Simulation summary

Task: estimate the GFN1-xTB (tight binding) result for Co3PtSi4 (space group R3).
Answer: lowest optical phonon frequency at Γ (imaginary shown as negative) 92.54 cm-1

Q: What does LDA give for PbGeCSe (space group R3m) (at 2 gigapascals) (remark: doubtful)?
A: The electron band mass is 0.14 m_e.

Q: What does HSE06 give for Ce₃HfO₈ (space group P4/mmm) (at 4.5 gigapascals)?
A: The calculated band gap is 3.5 eV.

Task: estimate the optB86b-vdW+U result for CdMn3Se4 (space group P3m1) (+1.6% biaxial strain in the (0001) plane).
Answer: largest on-site spin moment 4.603 Bohr magnetons

Q: What does PBEsol give for β-quartz SiO₂ (sheared by +3.6% between the [0001] and [112̄0] axes)?
A: The total energy per atom referenced to zero strain is 0.984 meV atom⁻¹ and the tangential stress is 0.973 GPa.

Task: estimate the PET-OMat-S (machine-learned potential) result for In₂NiSn (space group Fm3̄m).
Answer: lowest optical phonon frequency at Γ (imaginary shown as negative) -79.80 cm-1

Q: What does PBEsol give for LiAlS₂ (space group P3m1)?
A: The volume is 19 Å³ per atom.

Task: estimate the PET-MAD-S 1.6+D3(BJ) (machine-learned potential) result for CdZn₂O₃ (space group I4̄m2) ((001) in-plane biaxial strain of +1.5%, no out-of-plane cell relaxation).
Answer: lowest optical phonon frequency at Γ (imaginary shown as negative) 83.48 cm-1

Q: What does SCAN give for HfZr₂GeO₈ (space group Cm) (remark: doubtful)?
A: The electron band mass is 1.01 m_e.

Experimentally, Si3N4 (amorphous) has a band gap of 5.0 eV (298 K).
Task: estimate the HSE06@PBE result for β-Si₃N₄ (P63/m starting geometry).
Answer: calculated band gap 5.8 eV

Task: estimate the revPBE result for Mn₂Fe₅Co (space group Amm2).
Answer: density of states within about 0.2 eV of the Fermi energy 1.036 states/eV per atom, spin polarization near the Fermi level 44.41 % and largest on-site spin moment 2.243 Bohr magnetons

Task: estimate the HSE06@PBE result for Y₂AlBN₄ (space group Cm).
Answer: calculated smallest direct gap 3.373 eV